Computed values

VZr3O in Cmcm, no. 63, ferromagnetic (001) planes stacked antiferromagnetically by HSE06 → maximum local spin moment 2.207 Bohr magnetons
CrTlO2Cl2 in Pmm2, no. 25, ferromagnetic (001) planes stacked antiferromagnetically by r2SCAN+rVV10 → maximum local spin moment 2.622 Bohr magnetons, energy relative to the FM-initialized state -0.11 meV per Cr atom
Cr2VScO6 in R3, no. 146 by r2SCAN (remark: not the ground state) → maximum local spin moment 2.938 Bohr magnetons, median of the energy distribution of optical transitions 6.003 eV
TiSc2SbO6 in R3, no. 146 by PBEsol → maximum local spin moment 0.263 Bohr magnetons
cadmium ferrite in Imma, no. 74 by vdW-DF-cx → maximum local spin moment 3.745 Bohr magnetons
Cu3SrGe4O12 in Im-3, no. 204, (001) in-plane biaxial strain of -1% by r2SCAN → maximum local spin moment 0.664 Bohr magnetons, E(ε) − E(0) 3.115 meV/atom, average in-plane normal stress (+ tensile, − compressive) -4.868 GPa
Mn5SeTe4 in I-4m2, on the lattice of Cd5SeTe4 by LDA → maximum local spin moment 4.892 Bohr magnetons
C4H16Cl4FeN2 in P21/c, at 0.5 GPa by r2SCAN+rVV10 → maximum local spin moment 3.475 Bohr magnetons